First-principles data

Compound & Space group & Case & Method & Result \\
\hline
intermetallic Ta2CoNi4 & C2/m & - & PBEsol & bulk modulus 245 GPa \\
intermetallic Y2InBi3 & P-3m1 & - & r²SCAN & magnetic moment per atom 0.00 Bohr magnetons per atom \\
LiAlSi (lithium aluminum silicide) & F-43m & - & HSE06 & computed band gap E_g 0.48 eV \\
Cd2ZnGa3As3S3 & Pmm2 & donors: 5, acceptors: 5, bias: 0.3 & HSE06 with spin-orbit coupling, on the junction's k-mesh & computed bandgap of the junction crystal including SOC 1.26 eV \\